Formula	Symmetry	System	Theory	Result
CsKAg2Te2	P-3m1, No. 164	-	PET-OMAD-S (machine-learned potential)	isotropic shear modulus μ (Hill approximation) 14.78 GPa; E_VRH 36.97 GPa; elastic stiffness c11 67.31 GPa; elastic stiffness c12 28.72 GPa; elastic stiffness c13 10.38 GPa; elastic stiffness c33 24.70 GPa
B7P2As3Sb2	R3m, No. 160	+1.2% biaxial strain in the (11-20) plane	DFT-HSE06	atomic volume 14.5 Å³/atom